Within RPBE//r²SCAN+rVV10, the etch step (*Ge)(*GeH)(*Si)Si(OH) + H2O(g) + H2O(g) → (*Ge)(*Si)Si(OH)2 + *GeH2 + H2O(g) (H2O breaking the Si-Ge dimer bond, with a second H2O as the proton's relay) on Si0.5Ge0.5(100)-(2×1):H (one H per dimer atom) (reacting Si initially bonded to O (1.66 Å), Si (2.36 Å), Ge (2.40 Å) and Ge (2.46 Å), breaking the 2.46 Å bond, cell area 1.22 nm²) (remark: not checked against measurements; one random arrangement of the alloy) is found to have a ΔE_ads of the co-adsorbed reactant pair (negative if favorable) of -0.37 eV, a net energy change from isolated reactants to isolated products of -0.38 eV, a reaction energy ΔEr (free reactants to adsorbed products, desorption excluded) of -0.36 eV and an E_des of the gaseous product of -0.02 eV.

The etch step (*O)3SiF + HCl(g) + NH3(g) → (*O)2SiClF + *OH + NH3(g) (HCl breaking the Si-O back bond, with NH3 as the proton's relay) on amorphous SiO2 slab terminated with OH at an areal density of 4.1 nm⁻² (cleavage of the 1.63 Å bond of the Si initially coordinated by F at 1.58 Å and O at 1.60, 1.61 and 1.63 Å, cell area 1.45 nm²) was studied in HSE06-D3(BJ)//r²SCAN+rVV10 (remark: not checked against measurements; a proton is already shared or passed in the adsorbed state; one patch of a glass that a learned potential made; one site of one small amorphous model; the reference surface relaxed to a lower form; the surface is metastable, as it has a lower form), where its ΔE_ads of the co-adsorbed reactant pair (negative if favorable) equals -1.67 eV.

Within ωB97M-V//r²SCAN+rVV10 with a CCSD(T) cluster correction, the etch step (*N)2SiF2 + HF(g) + NH3(g) → (*N)SiF3 + *NH + NH3(g) (HF breaking the Si-N back bond, with NH3 as the proton's relay; once the site has reacted with 1 HF) on β-Si3N4 (10-10) slab with 4.5 surface NH2 and 4.5 surface NH per square nanometer (1.32 nm² surface cell) (remark: not checked against measurements; a proton is already shared or passed in the adsorbed state) is found to have a pre-reaction coadsorption energy of both molecules, negative when bound of -1.31 eV.

Within HSE06-D3(BJ)//r²SCAN+rVV10, the etch step (*Ge)2(*GeH)Ge(OH) + HF(g) + H2O(g) → (*Ge)2GeF(OH) + *GeH2 + H2O(g) (HF breaking the Ge-Ge dimer bond, with H2O as the proton's relay) on (100) face of germanium in the 2×1 reconstruction, with each dimer passivated by one OH and one H and OH confined to one side of the row (the Ge whose 2.51 Å bond is severed, initially bonded to O (1.80 Å) and Ge (2.44, 2.45, 2.51 Å), simulation cell of 1.28 nm²) (remark: not checked against measurements) is found to have a ΔE_ads of the co-adsorbed reactant pair (negative if favorable) of -1.48 eV, a net energy change from isolated reactants to isolated products of -0.42 eV, a reaction energy ΔEr (free reactants to adsorbed products, desorption excluded) of -0.97 eV and an E_des of the gaseous product of 0.55 eV.

Within rev-vdW-DF2//r²SCAN+rVV10, the etch step (*Si)3SiBr + H2O(g) + H2O(g) → (*Si)3Si(OH) + HBr(g) + H2O(g) (H2O replacing Br, with a second H2O as the proton's relay) on bromine-terminated silicon (111) with one Si-Br bond per top-layer atom (1.15 nm² surface cell) (remark: not checked against measurements) is found to have a ΔE_ads of the co-adsorbed reactant pair (negative if favorable) of -0.49 eV, a net energy change from isolated reactants to isolated products of 0.13 eV, a reaction energy ΔEr (free reactants to adsorbed products, desorption excluded) of -0.62 eV and an energy change on desorption of both gaseous product molecules of 0.75 eV.

The etch step (*N)(*O)2Si(OH) + H2O(g) + H2O(g) → (*N)(*O)Si(OH)2 + *OH + H2O(g) (H2O breaking the Si-O back bond, with a second H2O as the proton's relay) on amorphous Si2N2O with 1.7 NH2, 3.4 OH and 3.4 NH per nm² (at the Si that starts bonded to O at 1.62, O at 1.63, O at 1.63 and N at 1.71 Å, whose 1.63 Å bond breaks, 1.18 nm² cell) was studied in rev-vdW-DF2//r²SCAN+rVV10 (remark: not checked against measurements; one patch of a glass that a learned potential made; one site of one small amorphous model; the surface is metastable, as it has a lower form), where its ΔE_ads of the co-adsorbed reactant pair (negative if favorable) equals -1.49 eV and its ΔE_rxn (separated reactants → separated products, best site found) equals -0.22 eV.